{"formula": "ordered Mg0.5Zn0.5Se", "sg": "P-4m2", "case": "Si_Zn, ordered alloy, elemental reference states for all atomic chemical potentials", "xc": "r2SCAN+rVV10 with HSE06 band edges", "remark": "not checked against measurements", "defect formation energy E^f for a mid-gap Fermi level [eV]": 2.10, "most stable charge state with the Fermi level at midgap [e]": 2}
{"formula": "α-cristobalite SiO2(101) with 4.9 single Si-OH groups per nm²", "case": "reaction O-H* + SbI3 → O-SbI2* + HI (first ligand exchange), 1.63 nm² surface cell", "xc": "transition-state theory on r2SCAN+rVV10", "remark": "this method missed its lab check on barriers; a higher saddle may lie on the way; the products lie above the transition state", "log₁₀ of the first-order rate constant for reaction from the adsorbed state, in s⁻¹, at 300 °C": 5.1, "log₁₀ of the first-order rate constant for reaction from the adsorbed state, in s⁻¹, at 400 °C": 6.1}
{"formula": "shorted capacitor of polar (Pca21) Hf0.5Zr0.5O2 (001) on Ti-ended TiN(111) and under Ir(111)", "case": "8 cation planes thick, ordered alloy, rock-salt TiN and fcc Ir strained to fit the film, abrupt single-domain model, polarization counted from cubic fluorite", "xc": "TASK on r2SCAN+rVV10 geometries", "remark": "not checked against measurements; the top electrode is strained by up to 6.9%", "ferroelectric modulation of the two-interface mean electron barrier (P↑ minus P↓) [eV]": 0.87}
{"formula": "reconstructed OH-terminated amorphous InGaZnO4 surface with 3.4 HF/nm² added", "case": "recoil ejection of ZnF from the surface, ZnF (bridging ligands included) given a 8.927 eV kick normal to and out of the surface, 3 Zn-O and 1 F-Zn bonds to the surface, Zn lying 1.29 Å below the top atom, 1.16 nm² lateral cell, 0 K, one MD run, desorbing fragment = kicked atoms with retained ligands, minus any fragments that broke loose", "xc": "r2SCAN molecular dynamics", "remark": "may be off, as the trajectory didn't conserve energy well; a learned potential made the glass", "height gained by the departing fragment at t = 119.8 fs [Å]": 3.52, "height gained by the departing fragment at t = 154.3 fs [Å]": 4.01, "height gained by the departing fragment at t = 203.78 fs [Å]": 4.50}